Computed values

crystal	symmetry	case	method	static dielectric constant used in AMSET	effective polar phonon energy [meV]
CuAsTeSe	Pnma	temperature: 600, bands: hse06, carriers: electrons, doping: 19	phonons at Γ and the response to a field (r²SCAN+rVV10)	21.8	17
orthorhombic NaAlTe3	No. 62	temperature: 600, bands: hse06, carriers: electrons, doping: 19	phonons at Γ and the response to a field (r²SCAN+rVV10)	8.3	25
trigonal Y3Ag2AuTe6	No. 157	temperature: 900, bands: hse06, carriers: holes, doping: 19	phonons at Γ and the response to a field (r²SCAN)	17.8	17
orthorhombic Sn2GeTe3	No. 36	temperature: 600, bands: hse06, carriers: holes, doping: 19	phonons at Γ and the response to a field (r²SCAN+rVV10)	37.4	16
rhombohedral AgBiTeSe	No. 160	temperature: 300, bands: hse06, carriers: holes, doping: 19	phonons at Γ and the response to a field (r²SCAN+rVV10)	77.3	15
monoclinic TlNbSe3	No. 14	temperature: 600, bands: hse06, carriers: electrons, doping: 19	phonons at Γ and the response to a field (r²SCAN+rVV10)	39.3	13
CuTaWSe4	Pmn21	temperature: 600, bands: hse06, carriers: holes, doping: 19	phonons at Γ and the response to a field (r²SCAN)	13.8	17
triclinic Cd2Te3O8	No. 1	-	phonons at Γ and the response to a field (r²SCAN)	13.2	42